DFT results

Q: What does LDA give for antiferroelectric KCN (shear strain of +6.75% between the [001] and [100] directions)?
A: The E_strain is 1.333 meV atom⁻¹ and the stress in shear is 0.395 GPa.

Task: estimate the r²SCAN result for Sc2YGaN4 [R3m].
Answer: electron effective mass m* 0.35 m_0

Task: estimate the r²SCAN+D3(BJ) result for Zr3Se2Te4 [P-3m1].
Answer: cell volume per atom 29.0 A^3/atom

Q: What does LMBJ give for zinc cadmium telluride (ZnCd3Te4) [R3m]?
A: The electron effective mass m* is 0.15 m_0.